Calculated properties

| Crystal | System | Theory | Basal-plane static dielectric constant at fixed strain | ε<sub>33</sub>^S (static) |
|---|---|---|---|---|
| wurtzite AlN with Ca on 16.7% of the cation sites and Ti on 16.7% of the cation sites | stress-free, one quasi-random Al32Ca8Ti8N48 cell | r2SCAN | 10.20 | 12.95 |